Computed values

1. interstitial oxygen near the interface between amorphous Al2O3 and the underlying amorphous InGaZn4O7, 2.5 Å into the amorphous InGaZn4O7 from interface 2, bonded to 3 In at charge 0, bonded to 3 In at charge -2: TASK (remark: one site in one model; shallow levels aren't counted; includes a wider rearrangement of the stack; the defect moves or rebonds away from this site) stable charge state q at E_F = E_V (amorphous InGaZn4O7) 0.00 e, equilibrium defect charge in the n-type limit, E_F = E_C of amorphous InGaZn4O7 -2 e